{"formula": "MnGeCl4", "sg": "C2/m", "xc": "DD-r2SCANH", "theoretical widest gap near the Fermi level [eV]": 4.737, "theoretical gap between filled and empty levels [eV]": 4.737, "largest spin moment on one atom [μB]": 4.642}
{"formula": "PdNi2", "sg": "Immm", "xc": "EAM (force field)", "bulk modulus [GPa]": 148}
{"formula": "ScAuSn intermetallic", "sg": "P6_3mc, hexagonal", "case": "(10-10)-oriented surface, 7.8 Å film", "xc": "HSEsol", "remark": "doubtful: it includes the strain energy of another functional's geometry", "surface energy [J/m2]": 1.58}
{"formula": "ErSeO3Cl", "sg": "Pnma, orthorhombic", "case": "(010)-oriented surface, 3.5 Å film", "xc": "HSEsol", "ionization potential [eV]": 8.05}
{"formula": "CaPb2SnTe2S2", "sg": "P2/m, monoclinic", "xc": "DFT (PBEsol)", "bulk modulus [GPa]": 50}
{"formula": "Sc2RuSn intermetallic", "sg": "P4/mmm, tetragonal", "xc": "MACE-MPA-0 (machine-learned potential)", "formation energy [eV/atom]": -0.63}
{"formula": "Ca2Bi2SbPO8", "sg": "Cm, monoclinic", "xc": "r2SCAN meta-GGA", "mean distance from Sb to its 3 nearest neighbours [Å]": 2.038, "mean distance from P to its 3 nearest neighbours [Å]": 1.814}
{"formula": "Y2Se3", "sg": "C2/c", "case": "(010) surface, 12.0 Å film", "xc": "mBEEF", "electron affinity [eV]": 3.51}
{"formula": "FeCoPt2 intermetallic", "sg": "Cmmm, orthorhombic", "xc": "r2SCAN meta-GGA", "lattice constant a [Å]": 5.423, "lattice constant b [Å]": 7.440, "lattice constant c [Å]": 2.709}
{"formula": "ordered AlP0.75As0.25", "sg": "Pmm2, orthorhombic", "case": "neutral missing Al atom (VAl) (next to 4 P), 32-atom cell", "xc": "r2SCAN meta-GGA", "net spin moment of the cell [μB]": 3, "largest spin moment on one atom [μB]": 0.387}
{"formula": "CrHfCN", "sg": "P4/mmm, tetragonal", "case": "F incorporated on the C sublattice (FC), 1 in 8", "xc": "DFT (PBEsol)", "substitution energy [eV]": -2.97}
{"formula": "RuPtZnAl intermetallic", "sg": "F-43m, cubic", "case": "(110)-oriented surface, 17.0 Å film", "xc": "DFT-LDA", "remark": "doubtful", "density of states within about 0.2 eV of the Fermi level [states/eV per atom]": 0.521}
{"formula": "In2AlSb3 (indium aluminum antimonide)", "sg": "Pmmn, orthorhombic", "case": "(100)-oriented surface, 7.5 Å film", "xc": "r2SCAN meta-GGA", "remark": "doubtful", "work function [eV]": 4.16}
{"formula": "LuAg5", "sg": "C2/m", "xc": "DFT (PBEsol)", "volume [Å³/atom]": 18.0}
{"formula": "SrBiO3 (strontium bismuth oxide)", "sg": "R-3, rhombohedral", "case": "(11-20)-oriented surface, 6.1 Å film", "xc": "r2SCAN meta-GGA", "ionization potential [eV]": 5.49}
{"formula": "Cu2GeSeS2", "sg": "Cc, monoclinic", "xc": "HSE12s", "volume [Å³/atom]": 19.7}
{"formula": "NaCrSe2 (sodium chromium selenide)", "sg": "R3m, rhombohedral", "case": "(11-20)-oriented surface, 9.3 Å film", "xc": "DFT-LDA", "magnetic moment [μB/atom]": 0.75}
{"formula": "Rb3LuSc2Po6", "sg": "C2/m", "xc": "r2SCAN+D3(BJ)-ATM+SOC", "remark": "doubtful: the gap is so narrow that the bands may be inverted", "electron effective mass [m_e]": 0.60}
{"formula": "MgCoB (magnesium cobalt boride)", "sg": "P4/nmm, tetragonal", "case": "(100)-oriented surface, 10.5 Å film", "xc": "HSE06 hybrid DFT", "remark": "doubtful: it includes the strain energy of another functional's geometry", "surface energy [J/m2]": 2.11}
{"formula": "YSc4AlN6 (yttrium scandium aluminum nitride)", "sg": "P3m1, trigonal", "case": "neutral missing Y atom (VY), 48-atom cell, from the pure elements", "xc": "r2SCAN+D3(BJ)-ATM", "formation energy [eV]": 8.68}
{"formula": "Li14MnCuO9", "sg": "P3", "xc": "PET-OMat-S (machine-learned potential)", "transverse speed of sound in a polycrystal [km/s]": 3.922, "elastic Debye temperature [K]": 616.0}
{"formula": "LaYCu2O4", "sg": "P-3m1", "xc": "HSE06 hybrid DFT", "lattice constant a [Å]": 3.685, "lattice constant c [Å]": 11.38, "density [g/cm³]": 5.196, "mean distance to the nearest neighbour [Å]": 1.951, "shortest distance between two atoms [Å]": 1.812}
{"formula": "Hf3TiNbN5 (hafnium titanium niobium nitride)", "sg": "R3m, rhombohedral", "case": "neutral Hf antisite on the Nb site (HfNb), 40-atom cell", "xc": "r2SCAN meta-GGA", "mean outward shift of the defect site's first shell of neighbours [Å]": -0.021, "largest shift of a host atom [Å]": 0.124}
{"formula": "ZrNb2CN2", "sg": "P-3m1, trigonal", "xc": "PET-OMat-S (machine-learned potential)", "shear modulus (Hill average) [GPa]": 118.7, "Young's modulus (Hill average) [GPa]": 306.7, "elastic constant C11 [GPa]": 395.3, "elastic constant C12 [GPa]": 139.3, "elastic constant C13 [GPa]": 194.9, "elastic constant C33 [GPa]": 363.5}
{"formula": "HfTi3C2N2", "sg": "P4mm, tetragonal", "case": "(110)-oriented surface, 4.4 Å film", "xc": "HSE06 hybrid DFT", "density of states within about 0.2 eV of the Fermi level [states/eV per atom]": 0.250}
{"formula": "HfTiPt2Se8 (hafnium titanium platinum selenide)", "sg": "C2, monoclinic", "xc": "HSE06+D3(BJ)", "theoretical band gap [eV]": 0.80}
{"formula": "SnSTe", "sg": "Imma, orthorhombic", "case": "neutral missing Sn atom (VSn) (6-fold site), 36-atom cell", "xc": "DFT (PBEsol)", "density of states within about 0.4 eV of the Fermi level [states/eV per atom]": 0.333}
{"formula": "Sc5GeS4", "case": "thin film exposing the (110) face, about 12 Å thick ({210} on the underlying cubic axes), with In for the outermost Sc", "xc": "HSEsol+SOC", "density of states within about 0.2 eV of the Fermi level [states/eV per atom]": 0.169}
{"formula": "ScZrGa4 intermetallic", "sg": "F-43m, cubic", "case": "Ti incorporated on the Zr sublattice (TiZr), 1 in 4", "xc": "HSE06 hybrid DFT", "substitution energy [eV]": 0.83}
{"formula": "SrTiF5 (strontium titanium fluoride)", "sg": "C2/c, monoclinic", "case": "Zr incorporated on the Ti sublattice (ZrTi), 1 in 4", "xc": "r2SCAN+rVV10", "net spin moment of the cell [μB]": 4, "largest spin moment on one atom [μB]": 1.094}
{"formula": "HfAu2In intermetallic", "sg": "Fm-3m, cubic", "case": "Zn incorporated on the In sublattice (ZnIn), 1 in 8", "xc": "PET-OMat-S (machine-learned potential)", "substitution energy [eV]": -0.27}
{"formula": "TaWMoP3 (tantalum tungsten molybdenum phosphide)", "sg": "P-6m2, hexagonal", "case": "Ag incorporated on the Mo sublattice (AgMo), 1 in 6", "xc": "SOGGA", "density of states within about 0.4 eV of the Fermi level [states/eV per atom]": 0.411}